Simulation summary

With hybrid DFT (HSE06), we obtain for a (100)-oriented surface of Cs2HfCl4Br2 [C2/m] (12.7 Å thick film) a surface energy γ of 0.08 J/m2.
With hybrid DFT (HSE06), we obtain for a (100)-oriented surface of CaMnOS [Cmc2_1] (3.7 Å thick film) (remark: not the ground state; doubtful: the cells may differ in a second way, such as a distortion that only some of them made, so their differences needn't come from the stated change) a surface energy γ of 0.72 J/m2.
With PET-OMat-S+D3(BJ) (machine-learned potential), we obtain for a (100)-oriented surface of Na2BaSiSe4 [I-42m] (7.4 Å thick film) a surface energy γ of 0.45 J/m2.
Calculations on the (010) surface of Sc3GeTe2 [C2/c] (18.1 Å film) with SOGGA (remark: doubtful: it includes the strain energy of another functional's geometry) yield a surface energy γ of 1.45 J/m2.
Calculations on a (001)-oriented surface of In5Sn2 [C2/m] (7.4 Å thick film) with hybrid DFT (HSE06) (remark: doubtful: it includes the strain energy of another functional's geometry) yield a surface energy γ of 0.37 J/m2.
Calculations on the (010) surface of RbK2Cl3 [Immm] (12.7 Å film) with DFT (PBEsol) yield a surface energy γ of 0.12 J/m2.
With MACE-MPA-0+D3(BJ) (machine-learned potential), we obtain for the (010) surface of SrCuBiS3 [P21/m] (7.9 Å film) a surface energy γ of 0.76 J/m2.
Calculations on the (10-11) surface of Ti2Au2C [R-3m] (10.5 Å film) with HISS (remark: doubtful: it includes the strain energy of another functional's geometry) yield a surface energy γ of 1.70 J/m2.
Calculations on the (100) surface of BaCa3Pd [I4mm] (8.6 Å film) with r²SCAN+SOC (remark: doubtful: it includes the strain energy of another functional's geometry) yield a surface energy γ of 0.47 J/m2.
With hybrid DFT (HSE06), we obtain for a (11-20)-oriented surface of NiAuIn2 [P-3m1] (4.2 Å thick film) (remark: doubtful: it includes the strain energy of another functional's geometry) a surface energy γ of 0.94 J/m2.
Calculations on a (110)-oriented surface of Mg2ZnS2Se [Cmc2_1] (12.0 Å thick film) with hybrid DFT (HSE06) yield a surface energy γ of 0.44 J/m2.
With DFT (r2SCAN), we obtain for a (10-10)-oriented surface of Ti2Si [P-62m] (17.7 Å thick film) a surface energy γ of 2.47 J/m2.
Calculations on a (100)-oriented surface of Nb2Ti3C5 [C2/m] (8.9 Å thick film) with PET-OMAD-S (machine-learned potential) yield a surface energy γ of 3.95 J/m2.
Calculations on a (10-10)-oriented surface of delafossite silver indium oxide [R-3m] (3.8 Å thick film) with WC (remark: doubtful: it includes the strain energy of another functional's geometry) yield a surface energy γ of 1.44 J/m2.
With hybrid DFT (HSE06), we obtain for a (010)-oriented surface of ordered In0.5Ga0.5S [P2_1/m] (7.3 Å thick film) a surface energy γ of 0.22 J/m2.
With HISS+SOC, we obtain for the (110) surface of Pb2SSe [I41/amd] (4.2 Å film) (remark: doubtful: it includes the strain energy of another functional's geometry) a surface energy γ of 0.15 J/m2.
With hybrid DFT (HSE06), we obtain for a (001)-oriented surface of Ba2CuP2O8 [C2/m] (19.8 Å thick film) (remark: not the ground state) a surface energy γ of 0.33 J/m2.
With DFT (r2SCAN), we obtain for a (001)-oriented surface of Sr2O5I [C2] (16.9 Å thick film) a surface energy γ of 0.53 J/m2.
Calculations on a (0001)-oriented surface of Ta2Mo5 [R-3m] (12.8 Å thick film) with DFT (PBEsol) yield a surface energy γ of 3.25 J/m2.
With r²SCAN+rVV10, we obtain for a (010)-oriented surface of CoNiAs [Pnma] (7.0 Å thick film) a surface energy γ of 2.03 J/m2.
With MACE-MPA-0 (machine-learned potential), we obtain for a (100)-oriented surface of Mn5ZnGa2 [I4/mmm] (5.6 Å thick film) a surface energy γ of 1.59 J/m2.
With DFT-LDA, we obtain for a (10-11)-oriented surface of Be2Zr [P6/mmm] (9.2 Å thick film) (remark: doubtful: it includes the strain energy of another functional's geometry) a surface energy γ of 1.95 J/m2.
With DFT (r2SCAN), we obtain for the (110) surface of In8Sn3 [C2/m] (8.7 Å film) a surface energy γ of 0.30 J/m2.
With PBEsol+D3(BJ), we obtain for a (110)-oriented surface of SrBiBS4 [C2/m] (11.2 Å thick film) (remark: doubtful: it includes the strain energy of another functional's geometry) a surface energy γ of 0.62 J/m2.
Calculations on a (110)-oriented surface of Rb2PdCl3I [Amm2] (6.2 Å thick film) with DFT (r2SCAN) yield a surface energy γ of 0.19 J/m2.
Calculations on a (001)-oriented surface of ZrPtGe [Pnma] (15.3 Å thick film) with optB86b-vdW (remark: doubtful: it includes the strain energy of another functional's geometry) yield a surface energy γ of 2.36 J/m2.
With PET-OMat-S (machine-learned potential), we obtain for a (100)-oriented surface of rutile chromium(IV) oxide (6.6 Å thick film) a surface energy γ of 1.23 J/m2.
With r²SCAN+SOC, we obtain for a (010)-oriented surface of Cs2Cd2SnTe4 [C2/m] (4.6 Å thick film) (remark: doubtful: it includes the strain energy of another functional's geometry) a surface energy γ of 0.23 J/m2.
With r²SCAN+SOC, we obtain for a (100)-oriented surface of Rb2PtTe2 [Immm] (6.0 Å thick film) a surface energy γ of 0.65 J/m2.
With HISS, we obtain for a (100)-oriented surface of ordered ZnSe0.2Te0.8 [I-4m2] (6.4 Å thick film) (remark: doubtful: it includes the strain energy of another functional's geometry) a surface energy γ of 0.35 J/m2.
With hybrid DFT (HSE06), we obtain for the (11-20) surface of In [P63/m] (8.8 Å film) (remark: doubtful: it includes the strain energy of another functional's geometry) a surface energy γ of 0.29 J/m2. In the lab, In (I4/mmm) shows a mean surface energy of 0.63 J/m² (generally measured just below the melting point).
With hybrid DFT (HSE06), we obtain for a (101)-oriented surface of Fe8Si [I4/mmm] (9.3 Å thick film) (remark: doubtful: it includes the strain energy of another functional's geometry) a surface energy γ of -0.13 J/m2.